Simulation summary

With r2SCAN+U+rVV10, we obtain for SnVF2 (C2/m) a largest sphere-integrated spin magnetisation of 2.26 μ_B.
Calculations on CrCoNi2 (Pmmn) with r2SCAN yield a largest sphere-integrated spin magnetisation of 2.21 μ_B.
Calculations on PuNiGa (P-62m) with r2SCAN yield a largest sphere-integrated spin magnetisation of 4.67 μ_B.
With r2SCAN+U, we obtain for Ba3Fe2IrO9 (P-3m1) a largest sphere-integrated spin magnetisation of 3.83 μ_B.
With r2SCAN, we obtain for LaVN2 (C2) a largest sphere-integrated spin magnetisation of 1.06 μ_B.
With r2SCAN, we obtain for ZrFeNiSi2 (I-4m2) a largest sphere-integrated spin magnetisation of 1.34 μ_B.
With r2SCAN, we obtain for Y4Al2S (C2/m) a largest sphere-integrated spin magnetisation of 0.11 μ_B.
With r2SCAN+U, we obtain for CsBa2CoO4 (Cmcm) a largest sphere-integrated spin magnetisation of 2.71 μ_B.